Computed values

At the r2SCAN+U level, Li3MnFe2B3O9 (P1) shows a largest spin moment within a sphere of 4.11 μB.

At the r2SCAN+U+rVV10 level, MnTl2RbCl6 (P2_1/c) shows a magnetisation of 0.16 T.

According to r2SCAN+rVV10, InAlTe2 (I4/mcm) has a mean Bader basin volume (In) of 27.3 Å³, a mean Bader basin volume (Al) of 8.3 Å³ and a mean Bader basin volume (Te) of 42.8 Å³.

At the r2SCAN meta-GGA level, AgBeAsO4 (I-4) shows a hole mass (in the ab plane) of 2.4 m_e and a hole mass (along c) of 16 m_e.

At the r2SCAN+SOC level, FeYF6 (Fm-3m) shows a magnetic anisotropy constant of -0.060 MJ/m³ and a magnetic anisotropy energy of -0.052 meV per magnetic atom.

At the r2SCAN meta-GGA level, GaCaSi (P-6m2) shows a mean Bader basin volume (Ca) of 14.5 Å³, a mean Bader basin volume (Ga) of 23.3 Å³ and a mean Bader basin volume (Si) of 26.4 Å³.

At the r2SCAN meta-GGA level, Ga4PdCoSc2 (Amm2) shows a states at the Fermi level of 0.47 per eV per atom.

At the r2SCAN meta-GGA level, Hf2MnCoIr2Al2 (P-4m2) (remark: metallic, and in good metals electrons carry most of the heat) shows a bulk over shear modulus of 2.26, a longitudinal sound speed of 4.75 km/s, a transverse sound speed of 2.51 km/s, a mean sound speed of 2.80 km/s, a Debye temperature of 336 K and a minimum lattice thermal conductivity of 0.88 W/(m K).